compound; system; theory; rise of the Si (at 5.8 fs) [Å]; rise of the Si (at 12.03 fs) [Å]; rise of the Si (at 17.71 fs) [Å]; rise of the Si (at 25.49 fs) [Å]; rise of the Si (at 34.48 fs) [Å]; rise of the Si (at 42.85 fs) [Å]
F/Si(111) with one F atop every surface Si atom; recoil ejection of Si from the surface, θ = 0° kick along the outward normal to Si, 13.01 eV, anchored by 4 Si-Si bonds, 2.36 Å below the highest atom, 1.15 nm² cell, 0 K, single trajectory; r²SCAN molecular dynamics; 0.54; 1.07; 1.52; 2.05; 2.59; 3.03